- ZrBaN2 (P4/nmm), holes in the valence band: r2SCAN + SOC thermoelectric power at 900 K and a carrier density of 1e+18 cm⁻³ 748 uV/K, thermoelectric power at 900 K and a carrier density of 1e+19 cm⁻³ 552 uV/K, thermoelectric power at 900 K and a carrier density of 1e+20 cm⁻³ 359 uV/K, thermoelectric power at 900 K and a carrier density of 1e+21 cm⁻³ 188 uV/K
- tilasite (CaMgAsO4F), CB electrons: HSE06 + SOC thermoelectric power at 900 K and a carrier density of 1e+18 cm⁻³ -541 uV/K, thermoelectric power at 900 K and a carrier density of 1e+19 cm⁻³ -344 uV/K, thermoelectric power at 900 K and a carrier density of 1e+20 cm⁻³ -162 uV/K
- SrBa2Te3 (P-3m1), holes in the valence band: r2SCAN + SOC thermoelectric power at 900 K and a carrier density of 1e+18 cm⁻³ 628 uV/K, thermoelectric power at 900 K and a carrier density of 1e+19 cm⁻³ 430 uV/K, thermoelectric power at 900 K and a carrier density of 1e+20 cm⁻³ 239 uV/K, thermoelectric power at 900 K and a carrier density of 1e+21 cm⁻³ 95 uV/K
- PdRuZr2Sb2 (I-42d), holes in the valence band: HSE06 + SOC thermoelectric power at 900 K and a carrier density of 1e+18 cm⁻³ 709 uV/K, thermoelectric power at 900 K and a carrier density of 1e+19 cm⁻³ 558 uV/K, thermoelectric power at 900 K and a carrier density of 1e+20 cm⁻³ 365 uV/K, thermoelectric power at 900 K and a carrier density of 1e+21 cm⁻³ 196 uV/K